With AM05, we obtain for Al2Se5 (I4/m, no. 87) a single-crystal elastic constant C13 of 11.31 GPa, a single-crystal elastic constant C33 of 91.26 GPa, a single-crystal elastic constant C44 of 18.34 GPa, a Poisson's ratio νH in the Hill approximation of 0.111, a longitudinal wave speed cL in a polycrystal of 3.351 km s⁻¹ and a polycrystalline shear wave velocity of 2.216 km s⁻¹. With PBEsol, we obtain for MgAs2 (I4122, no. 98) a single-crystal elastic constant C13 of 31.59 GPa, a single-crystal elastic constant C33 of 85.70 GPa, a single-crystal elastic constant C44 of 22.49 GPa and a Poisson's ratio νH in the Hill approximation of 0.324. With PBEsol, we obtain for SrGeN2 (I-42d, no. 122) a single-crystal elastic constant C13 of 82.70 GPa, a single-crystal elastic constant C33 of 112.9 GPa, a single-crystal elastic constant C44 of 72.89 GPa, a Poisson's ratio νH in the Hill approximation of 0.286, a longitudinal wave speed cL in a polycrystal of 5.909 km s⁻¹ and a polycrystalline shear wave velocity of 3.236 km s⁻¹. Calculations on LiSr2AuO4 (P4/mmm, no. 123) with HSE03+SOC yield a single-crystal elastic constant C13 of 30.21 GPa, a single-crystal elastic constant C33 of 167.1 GPa, a single-crystal elastic constant C44 of 36.61 GPa, a Poisson's ratio νH in the Hill approximation of 0.288, a longitudinal wave speed cL in a polycrystal of 4.891 km s⁻¹ and a polycrystalline shear wave velocity of 2.671 km s⁻¹. With HSE06, we obtain for VAuAl (P63/mmc, no. 194) (remark: not the ground state) a single-crystal elastic constant C13 of 58.44 GPa, a single-crystal elastic constant C33 of 191.9 GPa, a single-crystal elastic constant C44 of 46.38 GPa, a max. atomic spin moment ms of 2.547 μB, a Poisson's ratio νH in the Hill approximation of 0.279 and a longitudinal wave speed cL in a polycrystal of 4.723 km s⁻¹. With PBEsol, we obtain for CoAuAgIn2 (P3m1, no. 156) a single-crystal elastic constant C13 of 65.50 GPa, a single-crystal elastic constant C33 of 172.3 GPa, a single-crystal elastic constant C44 of 34.98 GPa, a max. atomic spin moment ms of 1.069 μB, a Poisson's ratio νH in the Hill approximation of 0.363 and a longitudinal wave speed cL in a polycrystal of 3.703 km s⁻¹. With PBEsol, we obtain for FrGaO2 (I-42d, no. 122) a single-crystal elastic constant C13 of 60.45 GPa, a single-crystal elastic constant C33 of 81.15 GPa, a single-crystal elastic constant C44 of 40.59 GPa, a Poisson's ratio νH in the Hill approximation of 0.321, a longitudinal wave speed cL in a polycrystal of 3.903 km s⁻¹ and a polycrystalline shear wave velocity of 2.002 km s⁻¹. Calculations on ScSnSbTe4 (R3m) with rVV10 yield a single-crystal elastic constant C13 of 24.84 GPa, a single-crystal elastic constant C33 of 56.81 GPa, a single-crystal elastic constant C44 of 25.43 GPa and a Poisson's ratio νH in the Hill approximation of 0.261. With PBEsol, we obtain for NaAgCdSiO4 (I-4) a single-crystal elastic constant C13 of 71.50 GPa, a single-crystal elastic constant C33 of 119.9 GPa, a single-crystal elastic constant C44 of 13.19 GPa, a Poisson's ratio νH in the Hill approximation of 0.400, a longitudinal wave speed cL in a polycrystal of 4.857 km s⁻¹ and a polycrystalline shear wave velocity of 1.987 km s⁻¹. With PBEsol, we obtain for Rb2LiTeH (P4/mmm, no. 123) a single-crystal elastic constant C13 of 14.22 GPa, a single-crystal elastic constant C33 of 29.75 GPa, a single-crystal elastic constant C44 of 18.57 GPa, a Poisson's ratio νH in the Hill approximation of 0.302, a longitudinal wave speed cL in a polycrystal of 2.902 km s⁻¹ and a polycrystalline shear wave velocity of 1.545 km s⁻¹. With PBEsol, we obtain for B4P2AsSb (P-4m2) a single-crystal elastic constant C13 of 73.75 GPa, a single-crystal elastic constant C33 of 282.8 GPa, a single-crystal elastic constant C44 of 143.6 GPa, a Poisson's ratio νH in the Hill approximation of 0.159, a Vickers hardness predicted by an empirical model of 19.09 GPa and a longitudinal wave speed cL in a polycrystal of 8.177 km s⁻¹. With PBEsol, we obtain for ZrHgTe2 (R-3m, no. 166) a single-crystal elastic constant C13 of 17.44 GPa, a single-crystal elastic constant C33 of 34.03 GPa, a single-crystal elastic constant C44 of 14.28 GPa, a Poisson's ratio νH in the Hill approximation of 0.251, a longitudinal wave speed cL in a polycrystal of 2.517 km s⁻¹ and a polycrystalline shear wave velocity of 1.451 km s⁻¹. Calculations on LaPtP (P-6m2, no. 187) with HSE06 yield a single-crystal elastic constant C13 of 67.59 GPa, a single-crystal elastic constant C33 of 170.9 GPa, a single-crystal elastic constant C44 of 50.61 GPa, a Poisson's ratio νH in the Hill approximation of 0.302, a longitudinal wave speed cL in a polycrystal of 4.546 km s⁻¹ and a polycrystalline shear wave velocity of 2.422 km s⁻¹. Calculations on RbYSnBr6 (P312, no. 149) with PBEsol yield a single-crystal elastic constant C13 of 7.94 GPa, a single-crystal elastic constant C33 of 7.98 GPa, a single-crystal elastic constant C44 of 4.79 GPa, a Poisson's ratio νH in the Hill approximation of 0.352, a longitudinal wave speed cL in a polycrystal of 2.038 km s⁻¹ and a polycrystalline shear wave velocity of 0.975 km s⁻¹. Calculations on Hf2ZrCu (P4/mmm, no. 123) with PBEsol yield a single-crystal elastic constant C13 of 99.90 GPa, a single-crystal elastic constant C33 of 159.2 GPa, a single-crystal elastic constant C44 of 65.01 GPa, an intraband plasma frequency ωp (isotropic average) of 3.497 eV, a free-carrier plasma energy in the ab plane of 3.838 eV and a c-axis Drude plasma frequency of 2.686 eV. With PBEsol, we obtain for IrPd (P-6m2) a single-crystal elastic constant C13 of 208.7 GPa, a single-crystal elastic constant C33 of 433.0 GPa, a single-crystal elastic constant C44 of 58.40 GPa, an intraband plasma frequency ωp (isotropic average) of 6.546 eV, a free-carrier plasma energy in the ab plane of 6.524 eV and a c-axis Drude plasma frequency of 6.588 eV. Calculations on La2SbTe (R-3m, no. 166) with HSE06 yield a single-crystal elastic constant C13 of 44.93 GPa, a single-crystal elastic constant C33 of 78.16 GPa, a single-crystal elastic constant C44 of 48.21 GPa, a Poisson's ratio νH in the Hill approximation of 0.274, a longitudinal wave speed cL in a polycrystal of 3.914 km s⁻¹ and a polycrystalline shear wave velocity of 2.186 km s⁻¹. Calculations on Ca2ZnSn (P4/mmm) with PBEsol yield a single-crystal elastic constant C13 of 35.07 GPa, a single-crystal elastic constant C33 of 54.32 GPa, a single-crystal elastic constant C44 of 38.63 GPa, a Poisson's ratio νH in the Hill approximation of 0.250, a longitudinal wave speed cL in a polycrystal of 4.105 km s⁻¹ and a polycrystalline shear wave velocity of 2.371 km s⁻¹. With PBEsol, we obtain for HfTi2Au (P4/mmm, no. 123) a single-crystal elastic constant C13 of 118.4 GPa, a single-crystal elastic constant C33 of 146.1 GPa, a single-crystal elastic constant C44 of 88.90 GPa, a Poisson's ratio νH in the Hill approximation of 0.323, a longitudinal wave speed cL in a polycrystal of 4.289 km s⁻¹ and a polycrystalline shear wave velocity of 2.194 km s⁻¹. With PBEsol, we obtain for RbMg4Sb3 (P4/mmm, no. 123) a single-crystal elastic constant C13 of 10.09 GPa, a single-crystal elastic constant C33 of 33.26 GPa, a single-crystal elastic constant C44 of 5.77 GPa, a Poisson's ratio νH in the Hill approximation of 0.280, a longitudinal wave speed cL in a polycrystal of 3.235 km s⁻¹ and a polycrystalline shear wave velocity of 1.788 km s⁻¹. With PBEsol, we obtain for ZnSiN2 (R-3m) a single-crystal elastic constant C13 of 102.3 GPa, a single-crystal elastic constant C33 of 502.5 GPa, a single-crystal elastic constant C44 of 66.52 GPa, a Poisson's ratio νH in the Hill approximation of 0.283, a longitudinal wave speed cL in a polycrystal of 8.449 km s⁻¹ and a polycrystalline shear wave velocity of 4.646 km s⁻¹. Calculations on Zr2AgAl (P4/mmm, no. 123) with PBEsol yield a single-crystal elastic constant C13 of 95.30 GPa, a single-crystal elastic constant C33 of 170.4 GPa, a single-crystal elastic constant C44 of 83.52 GPa, a Poisson's ratio νH in the Hill approximation of 0.308, a longitudinal wave speed cL in a polycrystal of 5.081 km s⁻¹ and a polycrystalline shear wave velocity of 2.676 km s⁻¹. Calculations on YGaCO (P63mc) with HSE06 yield a single-crystal elastic constant C13 of 97.61 GPa, a single-crystal elastic constant C33 of 266.5 GPa, a single-crystal elastic constant C44 of 96.17 GPa, a Poisson's ratio νH in the Hill approximation of 0.239, a longitudinal wave speed cL in a polycrystal of 7.187 km s⁻¹ and a polycrystalline shear wave velocity of 4.211 km s⁻¹. With r²SCAN, we obtain for ordered CdS0.25Se0.5Te0.25 (P-4m2, no. 115) a single-crystal elastic constant C13 of 44.88 GPa, a single-crystal elastic constant C33 of 59.20 GPa, a single-crystal elastic constant C44 of 21.61 GPa, a Poisson's ratio νH in the Hill approximation of 0.364, a longitudinal wave speed cL in a polycrystal of 3.629 km s⁻¹ and a polycrystalline shear wave velocity of 1.678 km s⁻¹.